First-principles data

DFT (r2SCAN) gives a Ga atom (bonded to 4 O; 3.09 Å from the defect) at an O vacancy holding one H (charge +1; as H on metal; the missing O was bonded to 3 Ga; nearest metals Ga at 1.8 Å, Ga at 1.8 Å, Ga at 2.6 Å, Ga at 3.1 Å and Ga at 3.4 Å) in amorphous-phase Ga₂O₃ (remark: such values missed their lab check; a learned potential made the glass) a quadrupole coupling C_Q of ⁷¹Ga of -13.1 MHz and a field-gradient asymmetry η of 0.57. ωB97X-D3(BJ) predicts that gaseous GaClBr2⁻ (doublet, anion of: dibromochlorogallium) has a harmonic wavenumber (mode 1 of 6 in ascending order) of 72 cm-1, a harmonic wavenumber (mode 2 of 6 in ascending order) of 91 cm-1, a harmonic wavenumber (mode 3 of 6 in ascending order) of 116 cm-1, a harmonic wavenumber (mode 4 of 6 in ascending order) of 234 cm-1, a harmonic wavenumber (mode 5 of 6 in ascending order) of 257 cm-1 and a harmonic wavenumber (mode 6 of 6 in ascending order) of 335 cm-1. r2SCAN+rVV10 gives a single Rh adatom at an A-type step on Rh(111) with Bi in every other edge site (remark: this method missed its lab check on barriers; the adatom is metastable, as it's lower once it enters or rearranges the surface; the slab's magnetism may be an artefact; the added element's arrangement is assumed) a hopping barrier on the upper terrace of 0.120 eV, a hopping barrier along the step's foot of 0.622 eV, a barrier for descending the step by a hop, from its upper edge of 1.359 eV, a Ehrlich-Schwoebel barrier by a hop (descent saddle less terrace saddle) of 1.239 eV, a barrier for descending the step by exchange, from its upper edge of 0.458 eV and a Ehrlich-Schwoebel barrier by exchange (descent saddle less terrace saddle) of 0.338 eV. ωB97M-V//ωB97X-D3(BJ) predicts that gaseous SiH2(C2H4) (name: (ethylene)dihydridosilicon) has a C 2p share of the orbital emptied by vertical ionization of 56 %, a Si 3p share of the orbital emptied by vertical ionization of 33 %, a H 1s share of the orbital emptied by vertical ionization of 6 % and a root-mean-square radius of the orbital emptied by vertical ionization of 1.6 Å. DFT (r2SCAN) predicts that Al on Ti's site in rutile TiO2 in P42/mnm (charge -1) (remark: such values missed their lab check, which had only other elements) has an initial-state Ti 2p binding-energy shift from the perfect crystal (mean over 2 atoms 2.9 Å from the defect's centre) of 0.01 eV and an initial-state Ti 2p binding-energy shift from the perfect crystal (mean over 3 atoms 3.5 Å from the defect's centre) of -0.05 eV. RPBE//rev-vdW-DF2 predicts that a BO adsorbate on γ-phase TiAl(110) with Al termination (remark: the same calculation in rev-vdW-DF2 missed its lab check) has a formation energy (against BH3(g), H2O(g) and H2(g)) of -1.68 eV. transition-state theory on ωB97M-V//r2SCAN+rVV10 gives the reaction O-H* + AlMe2(OiPr) → O-AlMe(OiPr)* + CH4 (AlMe2(OiPr) = isopropoxodimethylaluminium) on amorphous HfO2 with 6.7 OH per nm² (1.19 nm² cell, gas at 10 Pa) (remark: r2SCAN+rVV10 missed its lab check on sticking probabilities; includes a rearrangement of the surface; one patch of a glass that a learned potential made; with estimated vibrations) a log10 of the rate constant of the reaction from the adsorbed state in s⁻¹ (250 °C) of 2.1. rev-vdW-DF2 gives Cr interstitial inside the layer of free-standing monolayer 2H-MoSe₂ (remark: the same atoms are lower as another defect; not checked against measurements) a binding energy of the free neutral atom to the sheet (positive if bound) of 1.03 eV. transition-state theory on optB88-vdW//r2SCAN+rVV10 predicts that the reaction O-[C3H9Si]* + Ru(EtCp)2 → O-Ru(EtCp)* + [C3H9Si]EtCp (Ru(EtCp)2 = bis(ethylcyclopentadienyl)ruthenium) at a full inhibitor layer of (dimethylamino)trimethylsilane (bound by SiMe3(NMe2) + H* → SiC3H9* + C2H7N; 2.8 per nm²), less one molecule per cell, on non-crystalline SiO₂ with 4.1 surface OH groups per square nanometer (in-plane cell area 1.45 nm², pressure of the gas 10 Pa) (remark: not checked against measurements; a higher saddle may lie on the way; from a constrained structure, not a true saddle; one patch of a glass that a learned potential made; the slab has a lower form; with estimated vibrations) has a log10 of the rate constant of the reaction from the adsorbed state in s⁻¹ (250 °C) of -26.6. rev-vdW-DF2 gives cyclo[C(CCH)CCHCHCHCH]* fragmentation to cyclo[CCCHCHCHCH]* + CHC* on the (101̄5) surface of ruthenium (remark: not checked against measurements) a reaction energy (each species adsorbed separately) of -0.08 eV. DFT (LDA) gives Ruddlesden-Popper Ba4Zr3O10 (stress-free, space group Cmce, the ideal Ruddlesden-Popper cell's axes a ≤ b, single domain at 0 K and fixed strain) (remark: not checked against measurements; its symmetry isn't settled; one mode may be slightly unstable) a permittivity between fields of ±1 MV/cm (along b) of 47.8, a polarization induced by 1 MV/cm (along b) of 4.15 μC/cm² and an energy density stored at 1 MV/cm (along b) of 2.06 J/cm³. transition-state theory on optB88-vdW//r2SCAN+rVV10 predicts that bis(acetylacetonato)dicarbonylruthenium adsorbed on AlN(0001) surface terminated by NH₂ on three quarters of the top Al and by NH₃ on the remaining quarter (in-plane cell area 1.00 nm², pressure of the gas 10 Pa) (remark: not checked against measurements; crowded by its periodic images; the polar slab has an unscreened field) has a log10 of the equilibrium fractional coverage by the intact molecule, ignoring reactions (250 °C) of -7.0.